Simulation summary

Within DFT-r2SCAN, PdCu4Ag in F-43m (on the lattice of PdCu4In) is found to have an average nearest-neighbour interatomic distance of 2.570 Å and a mean Ag-site bond distance (CN = 16) of 2.883 Å.

Al2TiN3 in Cmmm (at the lattice parameters of Sc2TiN3) was studied in DFT-r2SCAN, where its average nearest-neighbour interatomic distance equals 2.159 Å and its mean Al-site bond distance (CN = 6) equals 2.192 Å.

TiAl2 in I41/amd (biaxially strained by +1.5% in the (001) plane, cell otherwise fixed) was studied in DFT-r2SCAN, where its average nearest-neighbour interatomic distance equals 2.744 Å, its shortest Ti–neighbor distance in the first coordination shell equals 2.749 Å and its maximum distance from Ti to its first-shell neighbors equals 3.029 Å.

Within DFT-r2SCAN, Ti5TeS3 in Cm (on the lattice of Zr5TeS3) is found to have an average nearest-neighbour interatomic distance of 2.554 Å and an average first-shell bond length around the Ti site of 2.727 Å.

Within DFT-r2SCAN, SnGe2SeTe2 in P-3m1 (biaxially strained by +3% in the (11-20) plane, cell otherwise fixed) is found to have an average nearest-neighbour interatomic distance of 2.991 Å, a shortest Te–neighbor distance in the first coordination shell of 3.036 Å and a maximum distance from Te to its first-shell neighbors of 3.222 Å.

Within r2SCAN+rVV10, NbWSe4 in Cm (at the lattice parameters of NbWS4) is found to have an average nearest-neighbour interatomic distance of 2.512 Å and a mean Se-site bond distance (CN = 3) of 2.527 Å.

C20H19NO4 in P-1 (-3.6% biaxial strain in the (010) plane, other dimensions held) was studied in rVV10, where its average nearest-neighbour interatomic distance equals 1.156 Å, its shortest N–neighbor distance in the first coordination shell equals 1.028 Å and its maximum distance from N to its first-shell neighbors equals 1.028 Å.

Within HSE06+D3, GaBr2I in C2/m (at the lattice parameters of ScBr2I) is found to have an average nearest-neighbour interatomic distance of 2.627 Å and a mean Ga-site bond distance (CN = 6) of 2.654 Å.

Within DFT-r2SCAN, Ba2Au4Zn3Ga in P-4m2 (biaxially strained by +4.5% in the (001) plane, cell otherwise fixed) is found to have an average nearest-neighbour interatomic distance of 2.884 Å, a shortest Ba–neighbor distance in the first coordination shell of 3.487 Å and a maximum distance from Ba to its first-shell neighbors of 3.798 Å.

Fe3Pd3Pt2Ni2 in Pm ([100]–[010] shear strain: +3.6%) was studied in DFT-PBEsol, where its average nearest-neighbour interatomic distance equals 2.493 Å, its shortest Fe–neighbor distance in the first coordination shell equals 2.409 Å and its maximum distance from Fe to its first-shell neighbors equals 2.954 Å.

Within DFT-r2SCAN, LaPtGa3 in I4mm (on the lattice of LaNiGa3) is found to have an average nearest-neighbour interatomic distance of 2.588 Å and a mean Pt-site bond distance (CN = 5) of 2.455 Å.

Within DFT-HSE06, rhombohedral Al4C3 in R-3m (+2.25% shear strain between [0001] and [11-20]) is found to have an average nearest-neighbour interatomic distance of 1.957 Å, a shortest C–neighbor distance in the first coordination shell of 1.913 Å and a maximum distance from C to its first-shell neighbors of 2.181 Å.

Within rVV10, TiV3Te8 in R-3m (spins up-up-down) is found to have an average nearest-neighbour interatomic distance of 2.754 Å.

Within DFT-PBEsol, a free-standing 2D crystal of TiSSe (uniaxial strain ε_yy = +1%, y in-plane and ⊥ shortest lattice vector) is found to have an average nearest-neighbour interatomic distance of 2.443 Å, a vertical distance between the top and bottom atoms of 2.959 Å, a shortest S–neighbor distance in the first coordination shell of 2.389 Å, a maximum distance from S to its first-shell neighbors of 2.393 Å and a resulting in-plane strain in the transverse direction of -0.228 %.

Within DFT-r2SCAN, YRhC in P42/mmc (at the lattice parameters of YCoC) is found to have an average nearest-neighbour interatomic distance of 2.047 Å and a mean Rh-site bond distance (CN = 2) of 1.817 Å.

Within DFT-r2SCAN, MnIr4CuCd2 in P4/mmm is found to have an average nearest-neighbour interatomic distance of 2.772 Å, a cell length a of 3.923 Å, a unit-cell edge length c of 15.77 Å and a mean Cd-site bond distance (CN = 8) of 2.776 Å.

Zr3S2Se2Te2 in P-3m1 (+2% biaxial strain in the (0001) plane, other dimensions held) was studied in r2SCAN+D3(BJ), where its average nearest-neighbour interatomic distance equals 2.696 Å, its shortest S–neighbor distance in the first coordination shell equals 2.570 Å and its maximum distance from S to its first-shell neighbors equals 2.570 Å.

Within DFT-r2SCAN, Pd5PbAs in P4/mmm (biaxially strained by -2.4% in the (001) plane, cell otherwise fixed) is found to have an average nearest-neighbour interatomic distance of 2.560 Å, a shortest As–neighbor distance in the first coordination shell of 2.468 Å and a maximum distance from As to its first-shell neighbors of 2.468 Å.

Within DFT-HSE06, AuInGeSe2S2 in C2 (ε = +1.6% along [100], all other strain components zero) is found to have an average nearest-neighbour interatomic distance of 2.360 Å, a shortest Ge–neighbor distance in the first coordination shell of 2.241 Å and a maximum distance from Ge to its first-shell neighbors of 2.372 Å.

Within DFT-HSE06, Rb2InBiCl6 in R3 (at the lattice parameters of K2InBiCl6) is found to have an average nearest-neighbour interatomic distance of 2.852 Å and a mean Rb-site bond distance (CN = 6) of 3.337 Å.

Within r2SCAN+D3(BJ), SnS2 in R-3m (biaxially strained by +1.5% in the (10-10) plane, cell otherwise fixed) is found to have an average nearest-neighbour interatomic distance of 2.565 Å, a shortest Sn–neighbor distance in the first coordination shell of 2.565 Å and a maximum distance from Sn to its first-shell neighbors of 2.585 Å.

Hf4CoNi3Ge4 in I-42m (biaxially strained by +2% in the (001) plane, cell otherwise fixed) was studied in DFT-r2SCAN, where its average nearest-neighbour interatomic distance equals 2.565 Å, its shortest Co–neighbor distance in the first coordination shell equals 2.468 Å and its maximum distance from Co to its first-shell neighbors equals 2.788 Å.

Within DFT-r2SCAN, BeAg2SnSe4 in I-42m (biaxially strained by +2% in the (001) plane, cell otherwise fixed) is found to have an average nearest-neighbour interatomic distance of 2.434 Å, a shortest Sn–neighbor distance in the first coordination shell of 2.601 Å and a maximum distance from Sn to its first-shell neighbors of 2.601 Å.

Within DFT-PBEsol, a free-standing 2D crystal of Sc2Sb2STe5 is found to have an average nearest-neighbour interatomic distance of 2.755 Å, a vertical distance between the top and bottom atoms of 6.996 Å, a cell length a of 4.022 Å, a cell parameter along the b axis of 7.280 Å and a mean Sc-site bond distance (CN = 6) of 2.841 Å.